Simulation summary

1. tetragonal Li2 O1 Sb1 Sc1 [P4/mmm], 121Sb Mössbauer spectrum: DFT-r2SCAN isomer shift against InSb (Sb) 1.77 mm/s, quadrupole coupling (Sb) 3.44 mm/s, field gradient Vzz (Sb) -7.84 ×10²¹ V/m², field gradient's asymmetry (Sb) 0.00
2. orthorhombic Ge2 Pt1 Y1 [Cmcm]: DFT-r2SCAN volume 19.6 Å³ per atom